Compound; Case; Theory; Remark; Reverse barrier (largest rise from a minimum to a saddle) [eV]
α-cristobalite SiO2(101) with 4.9 single silanols per nm²; reaction O-H* + SiMe3Cl + H2O → O-SiMe3* + HCl + H2O (first ligand exchange), 1.63 nm² cell; ωB97M-V//r2SCAN+rVV10 with a CCSD(T) cluster correction; r2SCAN+rVV10 missed its lab check on barriers; 1.14